Computed values

orthorhombic bismuth selenobromide [#62]
functional: r²SCAN+rVV10
density: 6.73 g/cm³
energy above competing phases: 25 meV/atom
cohesive energy: 2.85 eV/atom
lab value: density = 6.94 g/cm³ (298 K, X-ray)

monoclinic Sr₅Mg₆Hg₄P₁₀ [#12]
functional: r²SCAN
hole mass in the heaviest direction: 1.67 mₑ
holes' distance to the next band at their edge: 0.21 eV
electrons' least distance to the next band, among the states near their edge: 0.37 eV
holes' least distance to the next band, among the states near their edge: 0.13 eV
distance from the electrons' edge to the other spin's: 0.00 eV
distance from the holes' edge to the other spin's: 0.00 eV

Li2NiCuP2 [P-4m2]
functional: GGA-PBEsol
formation energy: -0.40 eV per atom

tetragonal K₂TeCl₄ [#123]
functional: GGA-PBE
volume: 34.1 Å³ per atom

rhombohedral Li₅H₄F [#160]
functional: DD-r²SCANH
theoretical band gap: 7.12 eV

tetragonal magnesium hydride [#141]
functional: r²SCAN
density: 1.30 g/cm³
energy above competing phases: 33 meV/atom
cohesive energy: 2.36 eV/atom
lab value: MgH2 (P42/mnm): cohesive energy = 658.3 kJ/mol (enthalpy of atomisation at 298 K); MgH2 (tetragonal, P42/mnm): density = 1.45 g/cm³ (298 K)

SrUON2 [P4/mmm]
functional: r²SCAN, of the electrons alone, at long wavelengths
refractive index: 2.968
birefringence: 0.765

tetragonal TiRhZn [#123]
functional: GGA-PBE
net magnetic moment: 0.00 μB per atom